First-principles data

HSE06 run on an N vacancy near the interface of Si3N4 on the polar faces of GaN, 3.7 Å into the amorphous Si3N4 from interface 1, the Ga face, (0001), of GaN against Si3N4, at a site bonded to 3 Si (remark: one site in one model; the defect moves or rebonds away from this site) finished: net magnetic moment (spin only) in charge state -1 = 0.00 μ_B, shortest Si···Si separation across the vacancy, charge state -1 = 2.30 Å
HSE06 run on near-interface Ge dangling-bond defect (three Ge–Ge back bonds) in the nitrided GeO2/Ge(001) stack, Ge side of interface 2, d = 0.9 Å (remark: one site in one model) finished: net magnetic moment (spin only) in charge state 0 = 1 μ_B, shortest interatomic distance from the Ge atom to a bonded neighbor, Ge, charge state 0 = 2.472 Å, IAO charge of the Ge atom, charge state 0 = 0.06 e, max. Hirshfeld spin per atom (Ge, q = 0) = 0.47 μ_B
HSE06 run on Sb on Sn's site beside a vacancy of S in free-standing monolayer 1T-SnS2 (remark: such sites, shapes and spins missed their lab check) finished: overall spin moment when the charge is 0 = 1 μ_B, minimum Sb–S distance for defect charge 0 = 2.50 Å, Bader charge of the Sb atom in charge state 0 = 1.27 e, overall spin moment when the charge is -1 = 0.0 μ_B, minimum Sb–S distance for defect charge -1 = 2.52 Å, Bader charge of the Sb atom in charge state -1 = 1.27 e
HSE06 run on N substituting for Te in free-standing monolayer GaTe (remark: such sites, shapes and spins missed their lab check) finished: overall spin moment when the charge is -1 = 0.0 μ_B, minimum N–Ga distance for defect charge -1 = 1.91 Å, Bader charge of the N atom in charge state -1 = -1.56 e
HSE06 run on Si-O• defect near the SiO2/Si(111) interface in interface model 2, at a depth of 0.7 Å in amorphous SiO2 from interface 2 (remark: one site in one model) finished: net magnetic moment (spin only) in charge state 0 = 1 μ_B, shortest interatomic distance from the O atom to a bonded neighbour, Si, charge state 0 = 1.558 Å, IAO charge of the O atom, charge state 0 = -0.82 e, max. Hirshfeld spin per atom (O, q = 0) = 0.28 μ_B
HSE06 run on O-site N with added H close to the a-Al2O3/a-InGaZnO4 interface, at a depth of 2.7 Å in amorphous InGaZnO4 from interface 2 (remark: one site in one model) finished: net magnetic moment (spin only) in charge state 0 = 0.00 μ_B
HSE06 run on Si dangling bond (backed by three N) near the interface of SiO2 on Si3N4, at a depth of 6.8 Å in amorphous Si3N4 from interface 1 (remark: one site in one model) finished: net magnetic moment (spin only) in charge state 0 = 1 μ_B, shortest interatomic distance from the Si atom to a bonded neighbour, N, charge state 0 = 1.729 Å, IAO charge of the Si atom, charge state 0 = 1.07 e, max. Hirshfeld spin per atom (Si, q = 0) = 0.54 μ_B
HSE06 run on near-interfacial interstitial H in a stack of nitrided SiO2 on the polar faces of 4H-SiC, 1.5 Å into the amorphous SiO2 from interface 1, the Si face, (0001), of 4H-SiC against nitrided SiO2, bonded to 1 C at charge +2, bonded to 1 C at charge -1 (remark: one site in one model) finished: net magnetic moment (spin only) in charge state 0 = 1 μ_B, shortest interatomic distance from the H atom to a bonded neighbour, C, charge state 0 = 1.094 Å, IAO charge of the H atom, charge state 0 = 0.20 e, max. Hirshfeld spin per atom (Si, q = 0) = 0.58 μ_B
HSE06 run on In substituting for Bi in free-standing monolayer BiOCl (remark: such sites, shapes and spins missed their lab check) finished: overall spin moment when the charge is +2 = 0.0 μ_B, minimum In–O distance for defect charge +2 = 2.14 Å, Bader charge of the In atom in charge state +2 = 1.87 e, overall spin moment when the charge is 0 = 0.0 μ_B, minimum In–O distance for defect charge 0 = 2.22 Å, Bader charge of the In atom in charge state 0 = 1.92 e
HSE06 run on model 2 of the a-SiO2/a-InGaZnO4 interface with a nearby oxygen vacancy, mixed Ga/In/Zn coordination (1/1/1), 2.3 Å inside a-InGaZnO4 from interface 1 (remark: one site in one model) finished: net magnetic moment (spin only) in charge state +1 = 1 μ_B, minimum Zn-In distance across the vacancy (q = +1) = 2.95 Å, max. Hirshfeld spin per atom (In, q = +1) = 0.28 μ_B
HSE06 run on V_O complex with 2 N replacing 2 neighboring O, near the a-HfO2/a-In2O3 interface, at a depth of 5.4 Å in amorphous HfO2 from interface 1 (remark: one site in one model; the defect moves or rebonds away from this site) finished: net magnetic moment (spin only) in charge state +4 = 0.00 μ_B
HSE06 run on SH on Te's site in free-standing monolayer 2H-MoTe2 (remark: such sites, shapes and spins missed their lab check) finished: overall spin moment when the charge is +1 = 0.0 μ_B, overall spin moment when the charge is 0 = 1 μ_B
HSE06 run on oxygen vacancy near the HfO2/Si(001) interface, 4.2 Å into amorphous HfO2 from interface 2, the lower (001) face of Si against HfO2, site bonded to 3 Hf (remark: one site in one model) finished: net magnetic moment (spin only) in charge state 0 = 0.00 μ_B, shortest Hf···Hf separation across the vacancy, charge state 0 = 3.31 Å
HSE06 run on interstitial hydrogen near the Si3N4/Si(001) heterointerface, depth 0.2 Å in Si (interface 2), bonded to 1 N in charge state +1 and to 1 Si in charge state -1 (remark: one site in one model; its depth differs with its charge) finished: net magnetic moment (spin only) in charge state +1 = 0.00 μ_B, shortest interatomic distance from the H atom to a bonded neighbour, N, charge state +1 = 1.018 Å, IAO charge of the H atom, charge state +1 = 0.31 e
HSE06 run on free-standing 1T-ZrSe2 monolayer with As at the Se site (remark: such sites, shapes and spins missed their lab check) finished: overall spin moment when the charge is -1 = 0.0 μ_B, minimum As–Zr distance for defect charge -1 = 2.61 Å, Bader charge of the As atom in charge state -1 = -1.16 e
HSE06 run on oxygen vacancy with added hydrogen near the interface between Si4O5N2 and (001) silicon, at a depth of 0.3 Å in amorphous Si4O5N2 from interface 1 (remark: one site in one model) finished: net magnetic moment (spin only) in charge state +1 = 0.00 μ_B, shortest interatomic distance from the H atom to a bonded neighbour, Si, charge state +1 = 1.505 Å, IAO charge of the H atom, charge state +1 = -0.09 e
HSE06 run on Ga dangling bond (backed by three N) with Ge in place of the Ga near the interface of SiO2 on the polar faces of GaN, 0.7 Å into the GaN from its (0001) gallium-face interface with SiO2 (interface 1) (remark: one site in one model) finished: net magnetic moment (spin only) in charge state +2 = 0.00 μ_B, shortest interatomic distance from the Ge atom to a bonded neighbour, N, charge state +2 = 1.78 Å, IAO charge of the Ge atom, charge state +2 = 1.35 e
HSE06 run on La on W's site in free-standing monolayer 2H-WS2 (remark: may be a broken-symmetry spin state; such sites, shapes and spins missed their lab check) finished: overall spin moment when the charge is -1 = 0.0 μ_B
HSE06 run on O vacancy near the interface of HfO2 on SiO2 on Si(001), 3.5 Å from interface 2 (first SiO2/HfO2 interface), on the a-HfO2 side, 3 Hf in the site's coordination shell (remark: one site in one model; the defect moves or rebonds away from this site) finished: net magnetic moment (spin only) in charge state +2 = 0.00 μ_B, shortest Hf···Hf separation across the vacancy, charge state +2 = 3.25 Å
rev-vdW-DF2 on r²SCAN+rVV10 geometries run on single O atom on freestanding 1L h-BN with one V_N defect, the relaxed defect's two sides differ, and one is called the upper, where it lands from above finished: net spin magnetisation = 1 μ_B
HSE06 run on interstitial H near the interface of orthorhombic Hf0.5Zr0.5O2(100) on amorphous SiO2, 2.8 Å into the amorphous SiO2 from interface 2, bonded to 1 O at charge +1, bonded to 1 Si + 1 Zr at charge -1 (remark: one site in one model; its depth differs with its charge) finished: net magnetic moment (spin only) in charge state -1 = 0.00 μ_B, shortest interatomic distance from the H atom to a bonded neighbour, Si, charge state -1 = 1.623 Å, IAO charge of the H atom, charge state -1 = -0.28 e
HSE06 run on O vacancy near the amorphous Al2O3/amorphous InGa3Zn2O8 interface, 1.9 Å deep in the a-Al2O3 layer measured from interface 1, bonded to 2 Al and 1 Ga (remark: one site in one model) finished: net magnetic moment (spin only) in charge state +2 = 0.00 μ_B, shortest Al···Al separation across the vacancy, charge state +2 = 3.20 Å
HSE06 run on Mo interstitial inside the layer of free-standing monolayer 2H-MoS2 (remark: the same atoms are lower as another defect; such sites, shapes and spins missed their lab check) finished: overall spin moment when the charge is +1 = 1 μ_B, overall spin moment when the charge is 0 = 0.0 μ_B, overall spin moment when the charge is -1 = 1 μ_B
HSE06 run on h-BN (monolayer, free-standing), defect: Nb_B (remark: such sites, shapes and spins missed their lab check) finished: overall spin moment when the charge is 0 = 2 μ_B, minimum Nb–N distance for defect charge 0 = 1.96 Å, Bader charge of the Nb atom in charge state 0 = 1.62 e, overall spin moment when the charge is -1 = 3 μ_B, minimum Nb–N distance for defect charge -1 = 2.03 Å, Bader charge of the Nb atom in charge state -1 = 1.09 e
HSE06 run on near-interfacial V_O defect containing 2 added H atoms, a-HfO2 on a-In3GaZn2O8, at a depth of 0.5 Å in amorphous In3GaZn2O8 from interface 1 (remark: one site in one model; the passivant doesn't stay bonded at the defect) finished: net magnetic moment (spin only) in charge state +4 = 0.00 μ_B
HSE06 run on Mo_N(inner) in freestanding 1L MoSi2N4 (remark: such sites, shapes and spins missed their lab check) finished: overall spin moment when the charge is +1 = 0.0 μ_B, overall spin moment when the charge is 0 = 1 μ_B, overall spin moment when the charge is -1 = 0.0 μ_B, overall spin moment when the charge is -2 = 3 μ_B
HSE06 run on V_O–N complex near the a-Al2O3/a-InGaZn4O7 interface, at a depth of 0.1 Å in amorphous Al2O3 from interface 1 (remark: one site in one model) finished: net magnetic moment (spin only) in charge state -1 = 0.00 μ_B, shortest interatomic distance from the N atom to a bonded neighbour, Al, charge state -1 = 1.865 Å, IAO charge of the N atom, charge state -1 = -1.48 e
HSE06 run on interstitial H near the interface of Si3N4 on the polar faces of Al0.25Ga0.75N, 5.0 Å into the amorphous Si3N4 from interface 1, the metal face, (0001), of Al0.25Ga0.75N against Si3N4, bonded to 1 N at charge +1, bonded to 1 Si at charge -1 (remark: one site in one model) finished: net magnetic moment (spin only) in charge state 0 = 1 μ_B, shortest interatomic distance from the H atom to a bonded neighbour, Si, charge state 0 = 1.509 Å, IAO charge of the H atom, charge state 0 = -0.20 e, max. Hirshfeld spin per atom (N, q = 0) = 0.62 μ_B
HSE06 run on Ge dangling bond back-bonded to two Ge and one O near the Al2O3/Ge(001) interface, top interface Al2O3/Ge(001), no. 1, 0.8 Å on the Ge side (remark: one site in one model) finished: net magnetic moment (spin only) in charge state 0 = 1 μ_B, shortest interatomic distance from the Ge atom to a bonded neighbour, O, charge state 0 = 1.893 Å, IAO charge of the Ge atom, charge state 0 = 0.40 e, max. Hirshfeld spin per atom (Ge, q = 0) = 0.49 μ_B
HSE06 run on O vacancy near the amorphous HfO2/amorphous InGaZnO4 interface, mixed Ga/In/Zn coordination (1/2/1), 2.4 Å inside a-InGaZnO4 from interface 1 (remark: one site in one model) finished: net magnetic moment (spin only) in charge state +2 = 0.00 μ_B, minimum Zn-In distance across the vacancy (q = +2) = 3.14 Å
HSE06 run on substitutional vanadium (V_W) in free-standing ML 2H-WSe2 at 2% tensile biaxial strain (remark: such sites, shapes and spins missed their lab check) finished: overall spin moment when the charge is -1 = 0.0 μ_B, minimum V–Se distance for defect charge -1 = 2.48 Å, Bader charge of the V atom in charge state -1 = 1.31 e
HSE06 run on interstitial H near the interface of Si2N2O on Si(001), 4.3 Å into the amorphous Si2N2O from interface 2, bonded to 1 N at charge +1, bonded to 2 Si at charge -1 (remark: one site in one model; its depth differs with its charge) finished: net magnetic moment (spin only) in charge state -1 = 0.00 μ_B, shortest interatomic distance from the H atom to a bonded neighbour, Si, charge state -1 = 1.616 Å, IAO charge of the H atom, charge state -1 = -0.26 e